First-principles data

Calculations on the Cp2MoH2/HI/H$_{2}$ thermal ALD process for Mo on Mo(110) (doses: 10 Pa for 2 s then 100 Pa for 10 s then 100 Pa for 10 s, with 5 s purges) with a mean-field microkinetic model on r2SCAN+rVV10//rev-vdW-DF2 (worse than guessing on published processes) (remark: this model missed its lab check; the model has no sink for the precursor's carbon, so any that stays limits growth; no growth of Mo, with solid C favoured; that may be false, as this functional puts deposition too far uphill) yield a net areal density of Mo atoms added per cycle at 100 °C of 0.00 atoms/nm².
Calculations on the thermal ALD cycle Mo(C$_{6}$H$_{6}$)$_{2}$ → purge → SiHCl$_{3}$ → purge → H$_{2}$ → purge for MoSi$_{2}$ on Si-terminated MoSi$_{2}$(112) of the tetragonal phase (doses: 10 Pa for 2 s then 100 Pa for 10 s then 100 Pa for 10 s, with 5 s purges) with a mean-field microkinetic model on r2SCAN+rVV10//rev-vdW-DF2 (worse than guessing on published processes) (remark: this model missed its lab check; the model has no sink for the precursor's carbon, so any that stays limits growth; some by-products' volatility is assumed; no growth of MoSi2; that may be false, as this functional puts deposition too far uphill) yield a net areal density of Mo atoms added per cycle at 400 °C of 0.046 atoms/nm² and a net areal density of Si atoms added per cycle at 400 °C of 0.092 atoms/nm².
With a mean-field microkinetic model on RPBE//rev-vdW-DF2 (worse than guessing on published processes), we obtain for thermal ALD of Mo$_{3}$Si on Si-terminated Mo$_{3}$Si(110) using MoBr$_{4}$ and then SiH$_{3}$Cl (doses: 10 Pa for 2 s then 100 Pa for 10 s, with 5 s purges) (remark: this model missed its lab check; growth from the precursor alone may be false; some by-products' volatility is assumed; self-limited growth, off the film's composition; the amount may depend on the film's assumed reach) a net areal density of Mo atoms added per cycle at 200 °C of 8.8 atoms/nm², a net areal density of Si atoms added per cycle at 200 °C of 18 atoms/nm², a net areal density of Mo atoms added per cycle at 300 °C of 10 atoms/nm², a net areal density of Si atoms added per cycle at 300 °C of 20 atoms/nm², a net areal density of Mo atoms added per cycle at 400 °C of 9.3 atoms/nm² and a net areal density of Si atoms added per cycle at 400 °C of 19 atoms/nm².